DFT results

- La-substituted wurtzite Al0.75Sc0.25N (12.5% cation-site substitution), fully relaxed, single Al30Sc12La6N48 SQS: LDA piezoelectrically stiffened longitudinal sound velocity along the c axis 7.76 km s⁻¹
- Sc-substituted wurtzite GaN (50% cation-site substitution), (0001) film, equibiaxial strain -1%, one SQS realization, cell contents Ga24Sc24N48: LDA (remark: not checked against measurements) piezoelectrically stiffened longitudinal sound velocity along the c axis 6.57 km s⁻¹
- wz-GaN:Mg,Hf with 8.33% Mg and 8.33% Hf as percentages of all cation sites, (0001) film, equibiaxial strain 0%, one SQS realization, cell contents Ga40Mg4Hf4N48: r2SCAN (remark: not checked against measurements) piezoelectrically stiffened longitudinal sound velocity along the c axis 7.29 km s⁻¹
- wz-AlN:Zn,Si with 4.17% Zn and 4.17% Si as percentages of all cation sites, fully relaxed, single Al44Zn2Si2N48 SQS: LDA piezoelectrically stiffened longitudinal sound velocity along the c axis 10.80 km s⁻¹
- wurtzite AlN with B on 12.5% of the cation sites and Gd on 12.5% of the cation sites, stress-free, one quasi-random Al36B6Gd6N48 cell: HSE06 piezoelectrically stiffened longitudinal sound velocity along the c axis 8.61 km s⁻¹
- wurtzite AlN with Ca on 25% of the cation sites and Ta on 12.5% of the cation sites, stress-free, one quasi-random Al30Ca12Ta6N48 cell: PBEsol piezoelectrically stiffened longitudinal sound velocity along the c axis 6.26 km s⁻¹
- wz-GaN:Zn,Ti with 8.33% Zn and 8.33% Ti as percentages of all cation sites, (0001) film, equibiaxial strain +2%, one SQS realization, cell contents Ga40Zn4Ti4N48: r2SCAN+rVV10 (remark: not checked against measurements) piezoelectrically stiffened longitudinal sound velocity along the c axis 7.56 km s⁻¹
- Gd-substituted wurtzite AlN (16.7% cation-site substitution), (0001) film, equibiaxial strain +2%, one SQS realization, cell contents Al40Gd8N48: PBEsol (remark: not checked against measurements) piezoelectrically stiffened longitudinal sound velocity along the c axis 8.01 km s⁻¹
- wz-AlN:Mg,Si with 8.33% Mg and 8.33% Si as percentages of all cation sites, (0001) film, equibiaxial strain -3%, one SQS realization, cell contents Al40Mg4Si4N48: PBEsol (remark: not checked against measurements) piezoelectrically stiffened longitudinal sound velocity along the c axis 11.30 km s⁻¹
- wurtzite-type AlN with Sc substituting 33.3% of the cations in c-axis-oriented columns, fully relaxed Al32Sc16N48 supercell: r2SCAN piezoelectrically stiffened longitudinal sound velocity along the c axis 9.08 km s⁻¹
- wurtzite GaN with Mg on 12.5% of the cation sites and Mo on 4.17% of the cation sites, stress-free, one quasi-random Ga40Mg6Mo2N48 cell: r2SCAN+rVV10 (remark: not checked against measurements) piezoelectrically stiffened longitudinal sound velocity along the c axis 7.68 km s⁻¹
- wurtzite AlN with Hf on 6.25% of the cation sites and compensating vacancies on 2.08% of the cation sites, (0001) film at 0% biaxial strain, one quasi-random Al44Hf3N48 cell: r2SCAN+rVV10 (remark: not checked against measurements) piezoelectrically stiffened longitudinal sound velocity along the c axis 9.62 km s⁻¹
- wurtzite AlN with 41.7% Sc on the cation sublattice, the Sc atoms filling neighboring basal planes in turn, fully relaxed Al28Sc20N48 supercell: PBEsol piezoelectrically stiffened longitudinal sound velocity along the c axis 8.57 km s⁻¹
- wurtzite AlN with Ca on 12.5% of the cation sites and compensating vacancies on 4.17% of the N sites, stress-free, one quasi-random Al42Ca6N46 cell: HSE06 piezoelectrically stiffened longitudinal sound velocity along the c axis 9.84 km s⁻¹
- vacancy-compensated Zn-doped wurtzite Al0.67Sc0.33N (Zn on 6.25% of cation sites, vacancies on 2.08% of N sites), fully relaxed, single Al29Sc16Zn3N47 SQS: PBEsol piezoelectrically stiffened longitudinal sound velocity along the c axis 8.13 km s⁻¹
- wurtzite Al0.67Sc0.33N with B on 8.33% of the cation sites, stress-free, one quasi-random Al28Sc16B4N48 cell: HSE06 piezoelectrically stiffened longitudinal sound velocity along the c axis 8.18 km s⁻¹